formula  system  method  remark  log10 of the equilibrium fractional coverage by the intact molecule, ignoring reactions (250 °C)
pristine Cu(111)  HfCl4 adsorbed on a full inhibitor layer of pinacolborane (bound by HBpin → BC6H12O2* + ½ H2; 2.7 per nm²), less one molecule per cell,, 1.48 nm² cell, gas at 10 Pa  transition-state theory on rev-vdW-DF2//r2SCAN+rVV10  not checked against measurements; the inhibitors move aside, over an unknown barrier; with estimated vibrations  -2.8
methylated amorphous SiO2 (a model of SiOCH), with 2.8 Si-CH3 and 1.4 OH per nm²  bis(N,N'-diisopropylacetamidinato)manganese adsorbed, 1.45 nm² cell, gas at 10 Pa  transition-state theory on ωB97M-V//r2SCAN+rVV10  not checked against measurements; one patch of a glass that a learned potential made; the slab may have a lower form  -5.5